DFT results

InCu₄Au (F4̄3m, #216), Ge_In center, substituted fraction x = 1/4 / AM05 / density of states N(E) averaged over approximately EF ± 0.4 eV: 0.361 states/eV per atom
Ta₂ZrMgO₈ (P2, #3), neutral V_O center (site 1 of 4), supercell size: 24 atoms / hybrid DFT (HSE06) / calculated largest Eg near the Fermi energy: 2.987 eV / calculated energy gap between occupied and unoccupied states: 2.087 eV